{"compound": "amorphous InGaZnO₄", "system": "Ga atom (bonded to 4 O; 3.25 Å from the defect) at interstitial H (charge -1; as a hydroxyl; nearest metals Ga at 2.6 Å, Zn at 2.6 Å, Zn at 2.7 Å, In at 3.0 Å and Ga at 3.2 Å)", "method": "r²SCAN", "remark": "such values missed their lab check; a learned potential made the glass; it may ionize in a larger cell; metals trap two of the electrons, and in HSE06 such forms are almost never as stable as charge +1; includes a lasting rearrangement of the glass", "quadrupole interaction constant C_Q of the ⁷¹Ga nucleus [MHz]": -26.4, "electric field gradient asymmetry parameter": 0.50}
{"compound": "amorphous Ga-Zn oxide (Ga:Zn = 2:1)", "system": "Ga atom (with a share of the trapped electrons; neighbours O at 1.90, 1.98, 2.03 and 2.18 Å; nearest metal Ga at 2.53 Å; 1.55 Å from the defect) at an O vacancy holding one H (charge -1; as H on metal; the missing O was bonded to 3 Ga; nearest metals Ga at 1.4 Å, Ga at 1.6 Å, Ga at 2.2 Å, Ga at 3.4 Å and Zn at 3.4 Å)", "method": "r²SCAN", "remark": "such values missed their lab check; a learned potential made the glass; metals trap two of the electrons, and in HSE06 such forms are almost never as stable as charge +1", "quadrupole interaction constant C_Q of the ⁷¹Ga nucleus [MHz]": -17.8, "electric field gradient asymmetry parameter": 0.49}
{"compound": "amorphous indium gallium zinc oxide with an atomic ratio of In:Ga:Zn = 1:3:2", "system": "Ga atom (bonded to 4 O; 2.49 Å from the defect) at interstitial H (charge +1; as a hydroxyl; nearest metals Ga at 2.4 Å, Ga at 2.5 Å, Ga at 2.5 Å, Ga at 2.7 Å and In at 3.2 Å)", "method": "LAK on r2SCAN geometries", "remark": "such values missed their lab check; a learned potential made the glass", "quadrupole interaction constant C_Q of the ⁷¹Ga nucleus [MHz]": -17.5}
{"compound": "a-In-Ga-O (cation ratio In:Ga = 1:5)", "system": "Ga atom (bonded to 5 O at 1.84 to 2.10 Å), melt-quench model no. 1, without defects", "method": "r²SCAN", "remark": "such values missed their lab check; a learned potential made the glass", "quadrupole interaction constant C_Q of the ⁷¹Ga nucleus [MHz]": -17.1, "electric field gradient asymmetry parameter": 0.43}